Simulation summary

CsRbSn2I6 [P4/mmm, #123]
functional: LAK
remark: doubtful: it includes the strain energy of another functional's geometry
energy of formation: -1.13 eV/atom

LiAg2 [P2/m, #10], +1% [010] uniaxial strain
functional: LDA
lowest optical phonon at the zone centre (negative if imaginary): 48.57 cm⁻¹